Au4Ag2Cd3 (space group C2/m) (-2.4% biaxial strain in the (010) plane, other dimensions held) was studied in HSE12s, where its density of states N(E) averaged over approximately EF ± 0.2 eV equals 0.243 states/eV per atom, its strain-induced change in total energy equals 16.88 meV/atom and its mean in-plane stress (negative in compression) equals -6.585 GPa.